DFT results

When interstitial B in monoclinic HfO2 in P21/c (in its lowest form at each charge) is calculated with HSE (remark: not checked against measurements), the lowest principal value of the elastic dipole (positive if it expands the crystal) (charge -1, Fermi level at the valence band top) is -1.6 eV, the middle principal value of the elastic dipole (positive if it expands the crystal) (charge -1, Fermi level at the valence band top) is 7.2 eV and the highest principal value of the elastic dipole (positive if it expands the crystal) (charge -1, Fermi level at the valence band top) is 16.1 eV.

We ran rev-vdW-DF2 on the reaction CHNH* → CNH* + H* on Hf/N-terminated HfN(100) and found that its C-H distance in the transition state (breaking bond) is 1.67 Å, its magnitude of the transition state's imaginary frequency (rigid slab) is 648 cm-1, its net Bader charge on the adsorbate in the transition state is -1.32 e and its zero-point correction to the forward barrier is -0.16 eV.

We ran rev-vdW-DF2//r2SCAN+rVV10 on the removal of one surface atom as AlCl(g) on Al(110) + 4.4 Cl/nm² (adsorbed on the bare surface) (0.90 nm² cell) (remark: not checked against measurements; an upper bound) and found that its removal energy (at the easiest site found, with any ligands taken from the surface) is 2.00 eV.

We ran r2SCAN+rVV10 on wz-ZnO with a cation-site Cd concentration of 16.7% (stress-free, one quasi-random Zn40Cd8O48 cell) and found that its density is 6.008 g/cm³, its effective polar phonon frequency (perpendicular to c) is 392 cm-1 and its effective polar phonon frequency (along c) is 367 cm-1.

We ran r2SCAN + a Boltzmann-Landauer line model on a polycrystalline fluorite CoSi2 interconnect line with no liner (trench twice as deep as wide, 295 K, diffuse walls, grains as long as the conductor is wide) (remark: not checked against measurements; some of the line model's inputs missed their lab checks) and found that its resistivity from phonon scattering is 8.76 μΩ cm, its resistivity added by wall scattering (10 nm wide trench) is 6.66 μΩ cm and its resistivity added by wall scattering (20 nm wide trench) is 3.19 μΩ cm.

We ran LDA on r2SCAN+rVV10 geometries on a freestanding ZrO<sub>2</sub> membrane with (100) faces and 8 cation layers, derived from the tetragonal P42/nmc polymorph (indexed on a 3.6 × 3.6 × 5.2 Å cell, with 3 × (O replaced by NH) on each face per 37 Å² cell) (remark: not checked against measurements; it may have no barrier to the lower form; only metastable) and found that its surface energy (mean of both faces, relative to the crystal and free NH3 and H2O at 0 K) is 2.8 J/m² and its energy relative to the bulk monoclinic (P21/c) phase and free NH3 and H2O at 0 K is 883.1 meV per cation.

When gaseous Co(EtCp)2 is calculated with PBE0-D3(BJ) (remark: a ground state's spin is unsure), the shortest Co-C distance (centre to ligand) is 2.072 Å, the longest Co-C distance (centre to ligand) is 2.134 Å, the intrinsic atomic orbital charge on the central Co is 0.92 e and the Bader charge on the central Co is 0.74 e.

We ran HSE on Ti on Sn's site in rutile SnO2 in P42/mnm (charge +1, spin 1/2, about C2v symmetry, nucleus: Ti with 6 O at 1.85 to 2.21 Å, part of the defect, 2.21 Å from the atom with the most spin) and found that its net spin on the atom (in its Voronoi cell) is -0.020 electrons, its net s spin on the atom (in its PAW sphere) is -0.001 electrons, its net p spin on the atom (in its PAW sphere) is -0.002 electrons and its net d spin on the atom (in its PAW sphere) is -0.017 electrons.

When Nb<sub>7</sub>As<sub>4</sub> in C2/m (r2SCAN structure, axes b < c < a) is calculated with HSE06 + Boltzmann transport with a constant mean free path (remark: not checked against measurements), the transverse orbital magnetoresistance Δρ/ρ (averaged over three axes, with field times mean free path at 100 T nm) is 5.8 %, the transverse orbital magnetoresistance Δρ/ρ (averaged over three axes, with field times mean free path at 1000 T nm) is 110 %, the longitudinal orbital magnetoresistance Δρ/ρ (averaged over three axes, with field times mean free path at 100 T nm) is 3.5 % and the longitudinal orbital magnetoresistance Δρ/ρ (averaged over three axes, with field times mean free path at 1000 T nm) is 53 %.

When the band of the P-H stretch of PH bonded to Ga, In and P (one mode per cell) at the reacting site before the step PH3(g) + H* → PH2* + H2(g) (at a surface P atom; with one H on each dimer) on H-covered In0.5Ga0.5P(001)-2×2 (1.3 nm² cell) is calculated with rev-vdW-DF2 (remark: not checked against measurements), the infrared intensity (per cell, field normal to the surface) is 2.0 km/mol.

We ran HSE06 on r2SCAN geometries on a Zn atom (bonded to 5 O; 3.90 Å from the defect) at an O vacancy holding two H (charge 0; as two H on metals; the missing O was bonded to 2 In and 1 Ga; nearest metals In at 1.8 Å, Ga at 1.8 Å, In at 2.3 Å, Ga at 3.1 Å and Ga at 3.2 Å) in amorphous 1:3:2 indium-gallium-zinc oxide (remark: such values missed their lab check; a learned potential made the glass) and found that its quadrupole coupling C_Q of ⁶⁷Zn is -13.7 MHz.

We ran r2SCAN-D4//ωB97X-D3(BJ) on the gas-phase dissociative ionization e⁻ + RhO(OH) → RhO⁺ + OH + 2 e⁻ (remark: not checked against measurements) and found that its thermochemical threshold energy at 0 K is 12.12 eV.

We ran ωB97X-D3(BJ) on gaseous SbS (name: antimony monosulfide) and found that its zero-point energy is 0.034 eV and its harmonic wavenumber is 544 cm-1.

We ran CCSD(T)//PBE0-D3(BJ) on the gas-phase reaction As(NH2)3 → As(NH2)2 + NH2 (remark: not checked against measurements) and found that its bond dissociation enthalpy at 298 K is 294.2 kJ/mol.

We ran r²SCAN on LuPdIn in P-62m (remark: not checked against measurements) and found that its ballistic conductance per area (across the (0001) plane) is 0.634 ×10¹⁵ S/m², its ballistic conductance per area (across the (10-10) plane) is 0.350 ×10¹⁵ S/m², its ballistic conductance per area (across the (11-20) plane) is 0.360 ×10¹⁵ S/m², its ballistic conductance per area (across the (10-11) plane) is 0.619 ×10¹⁵ S/m² and its ballistic conductance per area (mean over all planes) is 0.495 ×10¹⁵ S/m².

When the etch step (*Si)GeH2Cl → *SiCl + GeH2(g) (GeH2 leaving) on Si(111) terminated with one H per outermost Si atom (1.15 nm² cell) is calculated with ωB97M-V//r2SCAN+rVV10 with a CCSD(T) cluster correction (remark: r2SCAN+rVV10 missed its lab check on barriers; the products lie above the transition state; the saddle covers only part of the step), the activation barrier is 1.87 eV and the overall barrier (largest rise from any state to a later one, desorption included) is 1.87 eV.

We ran HSE06 on r2SCAN geometries on an O atom (bonded to 2 Ga and 1 Zn; 3.29 Å from the defect) at interstitial H (charge -1; as H on metal; nearest metals Zn at 1.7 Å, Zn at 1.9 Å, Zn at 2.3 Å, Zn at 2.8 Å and Zn at 3.0 Å) in amorphous Ga-Zn-O with Ga:Zn = 1:1 (remark: such values missed their lab check; a learned potential made the glass; usually not the lowest form at this charge; includes a lasting rearrangement of the glass) and found that its quadrupole coupling C_Q of ¹⁷O is 4.38 MHz.

When an S atom (bonded to H, and to 3 Cu of the surface) of intact adsorbed SH on clean Cu(111) (coverage 1.14 per nm²) is calculated with r2SCAN+rVV10, the bond length S-H is 1.36 Å, the shortest bond length S-Cu (to the surface) is 2.27 Å, the longest bond length S-Cu (to the surface) is 2.65 Å and the height above the adsorbate-free surface's top heavy atom is 1.9 Å.

When the gas-phase dissociative ionization e⁻ + MoI4 → MoI3⁺ + I + 2 e⁻ is calculated with CCSD(T)//ωB97X-D3(BJ) (remark: not checked against measurements; includes a large, rough spin-orbit shift), the thermochemical threshold energy at 0 K is 10.39 eV.

We ran HSE06 on r2SCAN+rVV10 geometries on B dopant on the Al sublattice at the (11-20)-plane 180° domain wall in wurtzite AlN (the armchair inversion boundary, charge 0, one defect per 107 Å² of wall, wall moving held flat) (remark: not checked against measurements) and found that its barrier for the wall to step through the defect (easier direction) is 1.983 eV, its barrier for the wall to step through the defect (harder direction) is 1.983 eV, its highest overall climb for the wall to pass the defect (easier direction) is 2.235 eV, its highest overall climb for the wall to pass the defect (harder direction) is 2.235 eV and its barrier for the same area of wall without the defect is 2.017 eV.

When bis(dimethylamino)dimethylsilane adsorbed on native oxide of molybdenum, modeled as amorphous MoO<sub>3</sub> with 4.1 OH per nm² (1.46 nm² cell, gas at 10 Pa) is calculated with transition-state theory on rev-vdW-DF2//r2SCAN+rVV10 (remark: not checked against measurements; an electron probably moves on adsorption; one patch of a glass that a learned potential made; the adsorbed molecule is an ion), the log10 of the equilibrium fractional coverage by the intact molecule, ignoring reactions (250 °C) is -5.4.

We ran GGA-PBEsol on a single W adatom on one layer of pseudomorphic Ti on Ta(110) (remark: the program warned about an electronic state; the added element's arrangement is assumed) and found that its energy change on exchange with a surface atom is -1.489 eV.

We ran scalar-relativistic r2SCAN on an isolated pair of neutral F and Rh atoms (lowest electronic state found, the interaction energy over the bare nuclei's repulsion) (remark: not checked against measurements) and found that its screening function (0.2 Å apart) is 0.262, its screening function (0.25 Å apart) is 0.203, its screening function (0.3 Å apart) is 0.159, its screening function (0.35 Å apart) is 0.126, its screening function (0.4 Å apart) is 0.103 and its screening function (0.45 Å apart) is 0.0845.

We ran ωB97M-V without VV10//ωB97X-D3(BJ) on gaseous Zr(OtBu)2 (name: bis(tert-butoxo)zirconium) (remark: spin-contaminated) and found that its dipole moment is 2.09 D.

We ran PBE0-D3(BJ) on r2SCAN+rVV10 geometries on the reaction B-O + NH3 → B-NH2 + H-O of one molecule with one B-O bond in B/P co-doped amorphous silica (3 B and 2 P per 14 Si, Si<sub>28</sub>B<sub>6</sub>P<sub>4</sub>O<sub>75</sub> supercell) (at one 1.35 Å bond picked as typical, with the attacked B bonded to 3 O, and the leaving O to 1 B and 1 Si at an angle of 149° to the bond) (remark: the same calculation in r2SCAN+rVV10 missed its lab check on reaction energies; the glass is a bond-switching model) and found that its reaction energy (from the free gas and the empty glass, negative if favourable) is 0.17 eV.

When an O atom (bonded to 2 In and 2 Zn; 3.37 Å from the defect) at an O vacancy (charge +2; the missing O was bonded to 2 In, 1 Ga and 1 Zn; nearest metals In at 2.3 Å, In at 2.3 Å, Zn at 2.5 Å, Ga at 2.9 Å and Ga at 3.2 Å) in amorphous InGaZnO4 is calculated with r²SCAN (remark: such values missed their lab check; a learned potential made the glass), the quadrupole coupling C_Q of ¹⁷O is 3.29 MHz and the field-gradient asymmetry η is 0.65.

When CH* + O* → OH* + C* on the Pt(111) surface is calculated with optB88-vdW//rev-vdW-DF2 (remark: the same calculation in rev-vdW-DF2 missed its lab check), the activation barrier from the separately adsorbed reactants is 2.03 eV.

We ran HSE06-D3(BJ)//r2SCAN+rVV10 on the reaction [C5H7O2]* + Mo(NtBu)2(NMe2)2 → NMe2* + [C5H7O2]Mo(NtBu)2(NMe2) (Mo(NtBu)2(NMe2)2 = bis(tert-butylimido)bis(dimethylamido)molybdenum) at a full inhibitor layer of acetylacetone (enol) (bound by Hacac + OH* → C5H7O2* + H2O; 3.6 per nm²) on amorphous Al2O3 with 7.2 OH per nm² (1.11 nm² cell) (remark: not checked against measurements; a lower path may exist; crowded by its periodic images; from a constrained structure, not a true saddle; one patch of a glass that a learned potential made; the slab has a lower form) and found that its activation barrier (from the adsorbed state) is 6.57 eV.

When the gas-phase reaction ZnHCl → ZnH + Cl is calculated with PBE0-D3(BJ), the bond dissociation enthalpy at 298 K is 446.9 kJ/mol and the reaction entropy at 298 K and 1 bar is 125 J/(mol K).

When SiH3(NEt2) adsorbed on hydroxylated anatase TiO2(001), with 4.7 terminal OH per nm² (coverage 0.78 per nm², intact) is calculated with r2SCAN+rVV10 (remark: the real surface's reconstruction is left out; at best metastable, as a reacted form is lower in r2SCAN+rVV10), the deformation energy of the surface is 1.50 eV, the deformation energy of the adsorbate is 2.53 eV, the interaction energy of the deformed adsorbate and surface is -4.97 eV and the nonlocal dispersion term of the adsorption energy is -0.62 eV.

We ran r2SCAN+rVV10 on TiCl<sub>4</sub> adsorbed on monolayer MoSe<sub>2</sub> (freestanding) (coverage 0.66 per nm², intact) and found that its deformation energy of the surface is 0.00 eV, its deformation energy of the adsorbate is 0.00 eV, its interaction energy of the deformed adsorbate and surface is -0.42 eV, its nonlocal dispersion term of the adsorption energy is -0.32 eV, its zero-point energy change on adsorption is 0.01 eV and its highest harmonic wavenumber of the adsorbate is 499 cm-1.

When the reaction In* + F* + SiI4(g) → InI* + SiFI3(g) at a top In atom (originally bonded to 6 F) on (01-12) facet of InF<sub>3</sub> (1.17 nm² cell) is calculated with ωB97M-V//r2SCAN+rVV10 (remark: not checked against measurements), the reaction energy of the ligand's uptake is -1.17 eV.